First-principles data

Compound; Space group; System; Method; Remark; Room-temperature resistivity [uOhm cm]
RhScMg; P-62m, #189; -; r²SCAN; -; 48.8
Al2WTa; Pm, #6; -; GGA-PBEsol; -; 16.1
In2Mg; P-62m, #189; -; r²SCAN; -; 15.4
tantalum diantimonide; I4/mmm, #139; same cell size and shape as HfSb2; r²SCAN; -; 42.2
Ga2NiRuCa; I-4m2, #119; -; GGA-PBEsol; -; 50.5
AlTaZrC; P63mc, #186; -; r²SCAN; -; 18.4
AlRh7; Fm-3m, #225; -; GGA-PBEsol; -; 7.9
TaNi; P4/mmm; -; r²SCAN; -; 16.2
Sn2Al3CoSc3; P-62m, #189; -; GGA-PBEsol; -; 26.6
Pd3Pt5; R-3m, #166; -; r²SCAN; -; 12.3
HfTaN; P3m1; -; GGA-PBEsol; -; 21.0
Cu2Ti3; I4/mmm, #139; -; r²SCAN; doubtful; 147.5
Cu3Au2; R-3m, #166; -; r²SCAN; -; 6.5
NiRhTa; P63/mmc, #194; -; r²SCAN; -; 24.5
SnNiAgSc; F-43m, #216; -; GGA-PBEsol; -; 39.0
ScTiSnN; P-3m1; -; r²SCAN; -; 23.8